[r2SCAN] Ga3Ge2Li3Sn in #186: magnetic moment per atom = 0.00 Bohr magnetons per atom
[r2SCAN] CoMnSi in #46: mass density = 6.60 g/cc, energy relative to competing phases = 8 meV/atom, cohesive energy Ec = 4.66 eV atom⁻¹, DOS at the Fermi level = 0.27 per eV per atom
[r²SCAN+U+rVV10] LiMnO4Rh in #74: cell volume per atom = 10.2 Å3/atom
[r2SCAN] C15 LaMg2 in Fd-3m: formation energy from the elements = -0.15 eV atom⁻¹
[r2SCAN] W4CrSi2B in I4/mcm: formation energy from the elements = -0.20 eV atom⁻¹
[PBE] CuMn in #194: highest magnetic moment on any atom = 2.84 μ_B, μ0M = 0.00 T, absolute spin polarisation at the Fermi level = 0.0 %, energy of the lowest non-ferromagnetic order relative to the ferromagnetic state = -249.1 meV per magnetic atom
[r²SCAN+rVV10] Be4O5Pb in #113: mass density = 5.68 g/cc, energy relative to competing phases = 110 meV/atom, cohesive energy Ec = 5.85 eV atom⁻¹
[PBE] BeIn2O4 in #227: shear modulus of elasticity = 76 GPa, Young modulus = 194 GPa